Simulation summary

[DFT (r2SCAN)] delta-AuSn (P63/mmc), dilute Sr solute (remark: it replaces Sn; with a chemical potential of -0.26 eV for the replaced atom): E_sol relative to the pure solute element = -1.56 eV